DFT results

Within r²SCAN, BaCaZr₂O₆ [Pmn2₁] is found to have a net magnetic moment of 0.00 μB per atom.
Within r²SCAN+rVV10, BeNiF₆ [R3̄] is found to have a net magnetic moment of 0.00 μB per atom.
Sr₁₅SnW₈O₄₀ [P1] was studied in r²SCANh, where its net magnetic moment equals 0.00 μB per atom.
TlRhGeSeS₃ [R3̄] was studied in r²SCAN, where its net magnetic moment equals 0.00 μB per atom.
La₃Cu₃Bi₄ [I4̄3d] was studied in r²SCAN+rVV10, where its net magnetic moment equals 0.00 μB per atom.
KYZrO₄ [Pbcm] was studied in r²SCAN, where its net magnetic moment equals 0.00 μB per atom.
cinnabar (HgS) [P3₁21] was studied in r²SCAN+rVV10, where its net magnetic moment equals 0.00 μB per atom.
K₂MgP₂S₆ [P2₁/c] was studied in r²SCAN+rVV10, where its net magnetic moment equals 0.00 μB per atom.
Y₂MgSe₄ spinel was studied in r²SCAN, where its net magnetic moment equals 0.00 μB per atom.
CsZr₈Ga₂Si₄As₂ [Cmmm] was studied in r²SCAN, where its net magnetic moment equals 0.00 μB per atom.
Mg₂CdZn₂S₅ [C2] was studied in r²SCAN, where its net magnetic moment equals 0.00 μB per atom.
InAl₂As₃ [I4̄m2] was studied in r²SCAN+rVV10, where its net magnetic moment equals 0.00 μB per atom.